Computed values

DFT-PBEsol run on polar orthorhombic (Pca21) ZrO2 with Zn on 3.12% of the cation sites and W on 3.12% of the cation sites, stress-free, one quasi-random Zr30ZnWO64 cell (remark: not checked against measurements) finished: isotropic aggregate bulk modulus, (KV + KR)/2 = 195 GPa, GH = 97 GPa
r2SCAN+rVV10 run on monoclinic (P21/c) ZrO2 with S on 3.12% of the anion sites, stress-free, Zr32O62S2 cell (remark: not checked against measurements) finished: isotropic aggregate bulk modulus, (KV + KR)/2 = 173 GPa, GH = 93 GPa
DFT (LDA) run on polar Pca2₁ phase of ZrO2 with 6.25 cat.% La and 6.25 cat.% Ta, stress-free, one quasi-random Zr28La2Ta2O64 cell (remark: not checked against measurements) finished: isotropic aggregate bulk modulus, (KV + KR)/2 = 216 GPa, GH = 102 GPa
DFT-PBEsol run on polar orthorhombic (space group No. 29) HfO2 with La on 6.25% of cation sites, compensating V_O on 1.56% and uncompensated V_O on 1.56% of O sites, stress-free, one quasi-random Hf30La2O62 cell (remark: not checked against measurements; the gap is narrow, which makes responses unsure) finished: isotropic aggregate bulk modulus, (KV + KR)/2 = 200 GPa, GH = 101 GPa
DFT-PBEsol run on Hf0.25Zr0.75O2:Y (Pca2₁, 12.5% cation-site substitution, 3.12% of O sites vacant for charge balance), stress-free, one quasi-random Zr21Hf7Y4O62 cell (remark: not checked against measurements; a more distorted form of the stress-free polar phase is lower) finished: isotropic aggregate bulk modulus, (KV + KR)/2 = 201 GPa, GH = 83 GPa
r2SCAN+rVV10 run on HfO2:Ba (Pca2₁, 6.25% cation-site substitution, 3.12% of O sites vacant for charge balance), stress-free, one quasi-random Hf30Ba2O62 cell (remark: not checked against measurements) finished: isotropic aggregate bulk modulus, (KV + KR)/2 = 193 GPa, GH = 103 GPa
DFT (LDA) run on ZrO2:Sc (Pca2₁, 6.25% cation-site substitution, 1.56% of O sites vacant for charge balance), stress-free, one quasi-random Zr30Sc2O63 cell (remark: not checked against measurements) finished: isotropic aggregate bulk modulus, (KV + KR)/2 = 222 GPa, GH = 103 GPa
hybrid DFT (HSE06) run on polar orthorhombic (Pca21) HfO2 with Gd on 3.12% of the cation sites and Ta on 3.12% of the cation sites, stress-free, one quasi-random Hf30GdTaO64 cell (remark: not checked against measurements) finished: isotropic aggregate bulk modulus, (KV + KR)/2 = 215 GPa, GH = 116 GPa
r2SCAN+rVV10 run on monoclinic (P21/c) Hf0.25Zr0.75O2 with uncompensated vacancies on 3.12% of the O sites, stress-free, one quasi-random Zr24Hf8O62 cell (remark: not checked against measurements) finished: isotropic aggregate bulk modulus, (KV + KR)/2 = 167 GPa, GH = 92 GPa
DFT (r2SCAN) run on polar orthorhombic (Pca21) HfO2 with Al on 3.12% of the cation sites, Gd on 3.12% of the cation sites and compensating vacancies on 1.56% of the O sites, stress-free, one quasi-random Hf30AlGdO63 cell (remark: not checked against measurements) finished: isotropic aggregate bulk modulus, (KV + KR)/2 = 203 GPa, GH = 104 GPa
r2SCAN+rVV10 run on tetragonal P42/nmc ZrO2 containing 12.5 substitutional Si atoms per 100 cation sites (dopants successively filling adjacent cation sheets normal to the polar phase's [100] direction), stress-free, Zr28Si4O64 cell (remark: not checked against measurements; the tetragonal cell is distorted, and is tetragonal only on average) finished: isotropic aggregate bulk modulus, (KV + KR)/2 = 186 GPa, GH = 73 GPa
DFT-PBEsol run on HfO2:Sc (Pca2₁, 6.25% cation-site substitution, 1.56% of O sites vacant for charge balance), stress-free, one quasi-random Hf30Sc2O63 cell (remark: not checked against measurements) finished: isotropic aggregate bulk modulus, (KV + KR)/2 = 216 GPa, GH = 106 GPa
DFT (r2SCAN) run on HfO2:Lu (Pca2₁, 18.8% cation-site substitution, 4.69% of O sites vacant for charge balance), stress-free, one quasi-random Hf26Lu6O61 cell (remark: not checked against measurements; the polar phase is strongly distorted; a more distorted form of the stress-free polar phase is lower) finished: isotropic aggregate bulk modulus, (KV + KR)/2 = 206 GPa, GH = 88 GPa
r2SCAN+rVV10 run on ZrO2:Al,Ta (6.25 and 6.25 cat%, respectively) in the monoclinic P21/c phase, stress-free, one quasi-random Zr28Al2Ta2O64 cell (remark: not checked against measurements) finished: isotropic aggregate bulk modulus, (KV + KR)/2 = 195 GPa, GH = 86 GPa
hybrid DFT (HSE06) run on ZrO2:La (Pca2₁, 12.5% cation-site substitution, 3.12% of O sites vacant for charge balance), stress-free, one quasi-random Zr28La4O62 cell (remark: not checked against measurements; the polar phase is strongly distorted) finished: isotropic aggregate bulk modulus, (KV + KR)/2 = 178 GPa, GH = 80 GPa
hybrid DFT (HSE06) run on polar orthorhombic (Pca21) ZrO2 with Fe on 6.25% of the cation sites and compensating vacancies on 1.56% of the O sites, stress-free, one quasi-random Zr30Fe2O63 cell (remark: not checked against measurements) finished: isotropic aggregate bulk modulus, (KV + KR)/2 = 198 GPa, GH = 95 GPa